Computed values

Fe4CoAl2 intermetallic (space group R-3m, #166) / PBEsol+DMFT / largest lasting moment of a d shell in the paramagnet 1.848 μB / largest instantaneous moment of a d shell 2.346 μB
palladium zinc oxide PdZnO2 (space group R-3m, #166), +3.6% shear strain between [1-100] and [0001] / PBEsol+DMFT / largest lasting moment of a d shell in the paramagnet 0.066 μB / largest instantaneous moment of a d shell 0.944 μB / mass enhancement of the quasiparticles 1.074
FeCo3Pt intermetallic (space group P2_1/m, #11), at 8 GPa / PBEsol+DMFT / largest lasting moment of a d shell in the paramagnet 2.202 μB / largest instantaneous moment of a d shell 2.589 μB
titanium tungsten oxide TiWO5 (space group Cm, #8) / PBEsol+DMFT / largest lasting moment of a d shell in the paramagnet 0.000 μB / largest instantaneous moment of a d shell 1.188 μB
iron aluminum boride Fe2AlB2 (space group Cmmm, #65) / PBEsol+DMFT / largest lasting moment of a d shell in the paramagnet 0.729 μB / largest instantaneous moment of a d shell 1.795 μB / mass enhancement of the quasiparticles 2.219
CuAl2-type iron distannide, +1.5% shear strain between [100] and [001] / PBEsol+DMFT / largest lasting moment of a d shell in the paramagnet 1.186 μB / largest instantaneous moment of a d shell 2.006 μB / mass enhancement of the quasiparticles 3.195
nickel tin antimonide Ni4Sn3Sb (space group C2/c, #15) / PBEsol+DMFT / largest lasting moment of a d shell in the paramagnet 0.062 μB / largest instantaneous moment of a d shell 0.966 μB / mass enhancement of the quasiparticles 1.216
strontium lanthanum ruthenium silicide SrLaRu2Si2 (space group P4mm, #99) / PBEsol+DMFT / largest lasting moment of a d shell in the paramagnet 0.057 μB / largest instantaneous moment of a d shell 1.420 μB / mass enhancement of the quasiparticles 1.042
ZrNiAs (space group Cmcm) / PBEsol+DMFT / largest lasting moment of a d shell in the paramagnet 0.063 μB / largest instantaneous moment of a d shell 1.043 μB / mass enhancement of the quasiparticles 1.111
MnCoLiAu6 intermetallic (space group Cm, #8) / PBEsol+DMFT / largest lasting moment of a d shell in the paramagnet 3.915 μB / largest instantaneous moment of a d shell 3.995 μB
RhCo6Pt intermetallic (space group P4/mmm, #123), -1.5% biaxial strain in the (100) plane / PBEsol+DMFT / largest lasting moment of a d shell in the paramagnet 0.818 μB / largest instantaneous moment of a d shell 1.652 μB / mass enhancement of the quasiparticles 2.182
nickel rhodium sulfide NiRh2S4 (space group Fd-3m, #227) / PBEsol+DMFT / largest lasting moment of a d shell in the paramagnet 0.176 μB / largest instantaneous moment of a d shell 1.204 μB / mass enhancement of the quasiparticles 1.268